crystal  space group  functional  colour CIELAB (L*)  colour CIELAB (a*)  colour CIELAB (b*)  colour CIELAB (C*)
RhScY  No. 11  r2SCAN  72  5  -4  6